Calculated properties

Na$_2$LiAu$_3$ (#194), substitutional K on the Na site, site fraction 1/12
functional: HSE06 hybrid DFT
D(E) averaged from about 0.4 eV below to about 0.4 eV above E$_F$: 0.220 states/eV per atom

LiScTiRuO$_6$ (#4)
functional: vdW-DF
D(E) averaged from about 0.4 eV below to about 0.4 eV above E$_F$: 0.329 states/eV per atom
near-E$_F$ spin polarization: -68.14 %
largest on-site spin moment: 1.340 μ_B

TaNb$_7$N$_5$ (#38), neutral vacancy on the Nb sublattice (site 1 of 4), 26-site supercell
functional: DFT (PBEsol)
D(E) averaged from about 0.4 eV below to about 0.4 eV above E$_F$: 0.525 states/eV per atom

TiPd2Zn3 (P4mm), neutral Zn-on-Pd antisite (next to 4 Pd, 4 Ti and 6 Zn), 24-atom cell
functional: HSE06 hybrid DFT
D(E) averaged from about 0.4 eV below to about 0.4 eV above E$_F$: 0.346 states/eV per atom
near-E$_F$ spin polarization: 7.97 %
M$_{tot}$ per cell: 3.425 μ_B
largest on-site spin moment: 0.722 μ_B

HfTi$_3$C$_2$ (#164)
functional: mBEEF
D(E) averaged from about 0.4 eV below to about 0.4 eV above E$_F$: 0.760 states/eV per atom

Ca$_3$Mg$_7$Zn$_2$ (#12), neutral vacancy on the Mg sublattice (6-fold site), 36-site supercell
functional: DFT (PBEsol)
D(E) averaged from about 0.4 eV below to about 0.4 eV above E$_F$: 0.619 states/eV per atom

Eu$_2$PI (#166)
functional: r2SCAN meta-GGA
remark: doubtful: the average over energy may be far from the value at the Fermi level itself, and can even change the other way
D(E) averaged from about 0.4 eV below to about 0.4 eV above E$_F$: 3.371 states/eV per atom

ZrRhAs (Pnma)
functional: r²SCAN+D3(BJ)+SOC
remark: doubtful
D(E) averaged from about 0.4 eV below to about 0.4 eV above E$_F$: 0.263 states/eV per atom

SrScSb (I4/mmm), neutral Sb-on-Sc antisite, 30-atom cell
functional: r2SCAN meta-GGA
D(E) averaged from about 0.4 eV below to about 0.4 eV above E$_F$: 0.727 states/eV per atom

Sn$_3$Sb$_4$ (#12), substitutional Ga on the Sn site (site 1 of 3), site fraction 1/18
functional: HSE06 hybrid DFT
D(E) averaged from about 0.4 eV below to about 0.4 eV above E$_F$: 0.266 states/eV per atom

RuCu$_4$Al$_{10}$ (#139)
functional: r²SCAN+SOC
D(E) averaged from about 0.4 eV below to about 0.4 eV above E$_F$: 0.353 states/eV per atom

Chevrel-phase YMo6S8 (R-3), neutral S vacancy (next to 3 Mo and 1 Y), 30-atom cell
functional: HSE06 hybrid DFT
D(E) averaged from about 0.4 eV below to about 0.4 eV above E$_F$: 0.214 states/eV per atom